## amorphous In-Ga-Zn-O (In:Ga:Zn = 5:1:3), 8 Ga atoms, defect-free, quenched sample 6
r2SCAN meta-GGA results
remark: such values missed their lab check; a learned potential made the glass
overall mean magnitude of the ⁷¹Ga NMR quadrupolar coupling C_Q: 17.6 MHz
mean abs(C_Q) of ⁷¹Ga (4 sites, Ga–O CN = 4): 17.2 MHz
mean abs(C_Q) of ⁷¹Ga (3 sites, Ga–O CN = 5): 17.3 MHz

## amorphous In-Ga-Zn-O (In:Ga:Zn = 1:3:2), 36 Ga atoms, defect-free, quenched sample 6
HSE06 on r2SCAN geometries results
remark: such values missed their lab check; a learned potential made the glass
overall mean magnitude of the ⁷¹Ga NMR quadrupolar coupling C_Q: 16.8 MHz
mean abs(C_Q) of ⁷¹Ga (26 sites, Ga–O CN = 4): 17.3 MHz
mean abs(C_Q) of ⁷¹Ga (10 sites, Ga–O CN = 5): 15.5 MHz

## amorphous In-Ga-Zn-O (In:Ga:Zn = 3:2:1), 24 Ga atoms, defect-free, quenched sample 4
HSE06 on r2SCAN geometries results
remark: such values missed their lab check; a learned potential made the glass
overall mean magnitude of the ⁷¹Ga NMR quadrupolar coupling C_Q: 18.5 MHz
mean abs(C_Q) of ⁷¹Ga (14 sites, Ga–O CN = 4): 15.8 MHz
mean abs(C_Q) of ⁷¹Ga (10 sites, Ga–O CN = 5): 22.4 MHz

## amorphous ternary oxide containing gallium and zinc in a mole ratio of 2 to 1, 48 Ga atoms, defect-free, quenched sample 3
r2SCAN meta-GGA results
remark: such values missed their lab check; a learned potential made the glass
overall mean magnitude of the ⁷¹Ga NMR quadrupolar coupling C_Q: 15.0 MHz
mean abs(C_Q) of ⁷¹Ga (37 sites, Ga–O CN = 4): 14.9 MHz
mean abs(C_Q) of ⁷¹Ga (11 sites, Ga–O CN = 5): 15.0 MHz